First-principles data

compound & symmetry & method & volume [Å³/atom] \\
\hline
cubic potassium niobium selenide (K$_{3}$NbSe$_{4}$) & I$\bar{4}$3m & GGA-PBE & 33.7 \\
trigonal Li$_{7}$Nb$_{7}$O$_{8}$S$_{6}$ & P3 & r²SCAN & 12.8 \\
cubic rubidium silver iron chloride (Rb$_{2}$AgFeCl$_{6}$) & Fm$\bar{3}$m & r2SCAN+U & 26.2 \\
BCN & Cmc21 & r2SCANh & 9.3 \\